The stacking fault (1,2) on (0001) in SiC (P63mc) (4H polytype, Zhdanov numbers counted towards the Si face) was studied in LDA on r2SCAN geometries (remark: not checked against measurements), where its fault energy equals 15.3 mJ/m².